DFT results

Q: What does HSE06 hybrid DFT give for the (001) surface of LaPtAl (Pnma) (15.6 Å film) (remark: doubtful: it includes the strain energy of another functional's geometry)?
A: The surface energy is 1.3 J/m2.

Task: estimate the HISS+SOC result for the Ag1 Mo1 Pt2 (110) surface (P4/mmm) (slab thickness = 5.9 Å) (remark: doubtful: it includes the strain energy of another functional's geometry).
Answer: surface energy 2.2 J/m2